We ran r2SCAN+U on Ni7O8 (space group Fm-3m) and found that its shear modulus G is 99 GPa and its modulus of elasticity is 252 GPa.
When Sc3Ga5O12 (space group Ia-3d) is calculated with r2SCAN, the shear modulus G is 86 GPa and the modulus of elasticity is 223 GPa.